Calculated properties

K2Cu2Si3C in I4mm; PET-OMAD-S (machine-learned potential) (remark: doubtful: the cell and its end members may not have kept one structure); mixing energy relative to KCuC2 and KCuSi2 in the P4/mmm structure 122.7 meV/atom
KCuSiC in P4mm; PBEsol; mixing energy relative to KCuC2 and KCuSi2 in the P4/mmm structure 223.8 meV/atom